Crystal & Symmetry & Case & Method & Remark & Result \\
\hline
Bi2Y9Te8 & No. 166 & - & r2SCAN+rVV10 & - & formation enthalpy -1.5 eV atom⁻¹ \\
Al2Hg9Ge4F24 & No. 147 & - & r2SCAN+D4 & - & atomic volume 15 Å³ per atom \\
Ir2As & Fm-3m & - & r2SCAN & - & magnetization M 0.0 μB per atom \\
TiMg2Cl6 & No. 58 & temperature: 300, grain: 20 & Boltzmann equation in r2SCAN+U+rVV10 & without scattering by spins & orientation-averaged phonon thermal conductivity at room temperature from r²SCAN+U Boltzmann transport calculations 3.53 W/(m·K); smallest principal value of the lattice thermal conductivity tensor at room temperature from the Boltzmann transport equation with r²SCAN+U 3.02 W/(m·K); κ_lat anisotropy ratio (max/min) at room temperature from BTE calculations using r2SCAN with a Hubbard U correction 1.35; mean phonon thermal conductivity κ_ph at room temperature and 20 nm grain size calculated using r2SCAN with Hubbard U and van der Waals corrections 2.3 W/(m·K) \\
AlLaSrO4 & No. 14 & (011) surface plane & r2SCAN & - & surface energy per unit area 1.1 J/m2 \\
Zr5Sc4 & No. 191 & - & r2SCAN & - & transport spin polarisation P_t (negative for minority spin) 0.00 %; minimum plasma frequency over all directions 2.13 eV; free-carrier plasma frequency along the direction where it is highest 2.20 eV; resistivity–MFP product 26.1 10⁻¹⁶ Ω m²; minimum ρλ over the transport axes 23.8 10⁻¹⁶ Ω m²; resistivity scaling figure of merit ρ_0 × λ (worst axis) 32.6 10⁻¹⁶ Ω m² \\
Ni4Fe3Mn & No. 139 & - & r2SCAN & - & magnetization M 1.9 μB per atom \\
W4Ni3S8Br6 & No. 149 & - & r2SCAN+rVV10 & - & atomic volume 21 Å³ per atom \\